Computed values

When Ca₃PdZn₂ in Pnma is calculated with r2SCAN, the Fermi-level density of states is 0.64 per eV per atom. We ran r2SCAN on C₁₂H₇FO₃ in P1̄ and found that its r²SCAN bandgap excluding SOC is 2.79 eV. When Y3Ru3Ge2Si in P-62m is calculated with r2SCAN (remark: metallic, and in good metals electrons carry most of the heat), the B/G is 1.78, the vl is 5.57 km/s, the sound velocity vT (shear mode) is 3.15 km/s, the Debye sound velocity vD is 3.51 km/s, the ΘD is 398 K and the minimum phonon thermal conductivity is 0.96 W m⁻¹ K⁻¹. When FeSiP3O11 in R-3c is calculated with HSE06, the largest absolute integrated magnetization in any Fe atomic sphere is 4.14 μB.